Calculated properties

CuCrO₂ (cuprous chromite) [C2/m], neutral O vacancy (V_O), 32-atom cell by rSCAN => net spin magnetization integrated over the cell 0.000 Bohr magnetons, maximum spin magnetic moment on a single atom 2.891 Bohr magnetons